[GGA-PBEsol] SrIn4Bi2 (space group C2/m, #12): bulk modulus = 41 GPa
[mTASK] MgCdZnTe3 (space group Cm, #8): electron effective mass = 0.20 m_e
[PET-OMAD-S (machine-learned potential)] Mo4InC2As (space group P-6m2, #187): volume = 13.8 Å³/atom
[SCAN] SrMgPt2Sn (space group I-4m2, #119): formation energy = -1.00 eV/atom
[GGA-PBEsol] AlB2-type ScB2 (space group P6/mmm): formation energy = -0.89 eV/atom [experiment: formation enthalpy -63.3 kcal/mol (298 K)]
[RPA@PBEsol] kappa-Co3AlC (space group Pm-3m, #221) (remark: doubtful: it includes the strain energy of another functional's geometry): formation energy = -0.11 eV/atom
[HISS] Ba2CrNbS4O2 (space group I4/mmm, #139) (remark: not the ground state): computed band gap = 1.54 eV
[HSE06] CdMnS2 (space group Pmm2, #25) (remark: not the ground state): density = 3.992 g/cm³, mean distance to the nearest neighbour = 2.485 Å, lattice constant a = 4.091 Å, lattice constant b = 4.091 Å, lattice constant c = 17.25 Å, mean distance from the S site to its 4 nearest neighbours = 2.501 Å
[HSE06] Ag2In2SeS3 (space group C2, #5): energy of mixing from AgInSe2 and AgInS2 in the I-42d structure = 2.660 meV/atom
[HSE06] tantalum monocarbide (space group Cmcm, #63) (remark: without LO-TO splitting): highest zone-center phonon = 626 cm-1
[GGA-PBEsol] MgGa2GeN4 (space group I-42m, #121): elastic constant C13 = 143.0 GPa, elastic constant C33 = 229.1 GPa, elastic constant C44 = 142.8 GPa, Poisson's ratio (Hill average) = 0.271, longitudinal speed of sound in a polycrystal = 7.542 km/s, transverse speed of sound in a polycrystal = 4.224 km/s
[GGA-PBEsol] IrCuAl2 (space group P-6m2): resistivity at 300 K = 17.4 μΩ cm
[vdW-DF3-opt2] TaTiMoRh (space group P4mm, #99): density of states within about 0.2 eV of the Fermi level = 0.543 states/eV per atom, mean Fermi velocity = 3.028 10⁵ m/s
[GGA-PBEsol] Y3AuZn2 (space group P-3m1, #164): density of states within about 0.2 eV of the Fermi level = 0.802 states/eV per atom, shear modulus (Hill average) = 35.28 GPa, Young's modulus (Hill average) = 91.77 GPa, elastic constant C11 = 129.6 GPa, elastic constant C12 = 53.45 GPa, elastic constant C13 = 48.63 GPa
[GGA-PBEsol] LiCu2Rh3S6 (space group R-3, #148): bulk modulus = 117 GPa
[GGA-PBEsol] GaSnO3 (space group P-31m) (remark: without LO-TO splitting): highest zone-center phonon = 652 cm-1